DFT results

Crystal  Case  Functional  Remark  net atomic charge on the attacked W (Bader) [e]  Bader charge of the leaving oxygen [e]  net Bader charge on the reacting molecule's Cl [e]  Partial charge (Bader) on the transferred H [e]
amorphous WO3  reaction W-O + HCl → W-Cl + H-O of one molecule with one W-O bond, at one 1.81 Å bond picked as typical, with the attacked W bonded to 4 O, and the leaving O to 2 W at an angle of 124° to the bond, in the product  r2SCAN+rVV10  a learned potential made the glass; its cells are open ones, with large voids; the attacked bond doesn't fully break  2.87  -1.26  -0.50  0.68